Calculated properties

When C11H10AgF3N6O3S (P-1) is calculated with r2SCAN+rVV10, the E_form is -0.30 eV per atom.
When CoRu3Al4 (I4/mmm) is calculated with r2SCAN, the E_form is -0.67 eV per atom.
When Ni5Si (P-62m) is calculated with r2SCAN, the E_form is -0.24 eV per atom.
When SrYb(OH)2Cl2 (P3m1) is calculated with r2SCAN, the E_form is -2.29 eV per atom.
We ran r2SCAN+rVV10 on SrNpAs2 (R-3m) and found that its E_form is -1.34 eV per atom.
We ran r2SCAN on Ba2PuHfN4 (P4mm) and found that its E_form is -1.36 eV per atom.
We ran r2SCAN on Ba2Pt8As (Amm2) and found that its E_form is -0.68 eV per atom.
We ran r2SCAN+rVV10 on RaAs3 (C2/m) and found that its E_form is -0.72 eV per atom.
We ran r2SCAN+U on NiTiTeO6 (P-31c) and found that its E_form is -1.86 eV per atom.
When VAgAl (P4/nmm) is calculated with r2SCAN, the E_form is -0.17 eV per atom.
We ran r2SCAN on TaPd9In2 (P4/mmm) and found that its E_form is -0.53 eV per atom.
We ran r2SCAN on ScFe4B2 (Cmmm) and found that its E_form is -0.29 eV per atom.
We ran r2SCAN on La3Co4Sn4 (I-43m) and found that its E_form is -0.38 eV per atom.
When NiPt9Cu2 (P4/mmm) is calculated with r2SCAN, the E_form is -0.12 eV per atom.
When Ba4AgAu3 (Pm) is calculated with r2SCAN, the E_form is -0.66 eV per atom.
We ran r2SCAN on Sc2ZrAu4Zn2 (Amm2) and found that its E_form is -0.65 eV per atom.
When Ca2Ag3Ga4Sn (P-4m2) is calculated with r2SCAN, the E_form is -0.32 eV per atom.
We ran r2SCAN on Ac3Tc2O10 (C2/m) and found that its E_form is -2.75 eV per atom.
When Y2MgIn9 (P4/mmm) is calculated with r2SCAN, the E_form is -0.35 eV per atom.
We ran r2SCAN on Na4TmSc3Se8 (R-3m) and found that its E_form is -1.88 eV per atom.
When NiP2S6 (C2) is calculated with r2SCAN+rVV10, the E_form is -0.22 eV per atom.
We ran r2SCAN on SrNpZrO6 (P-31c) and found that its E_form is -3.35 eV per atom.
When K2LiMoCl6 (R-3m) is calculated with r2SCAN+U+rVV10, the E_form is -1.86 eV per atom.
We ran r2SCAN on Mg2AgBi (P4/mmm) and found that its E_form is -0.11 eV per atom.